Calculated properties

We ran r²SCAN+U on Li1 Ni6 O7 [R-3] and found that its bulk modulus is 190 GPa. When Nb6IrSi [Pmna] is calculated with DFT (r2SCAN), the bulk modulus is 210 GPa. We ran r²SCAN+rVV10 on In4 Rh3 Ru1 [R3] and found that its bulk modulus is 164 GPa. When N1 W2 [P6_3/mmc] is calculated with DFT (r2SCAN), the bulk modulus is 375 GPa.